First-principles data

HSE run on KNaLaNbO5 (P4/nmm) finished: calculated energy band gap = 5.07 eV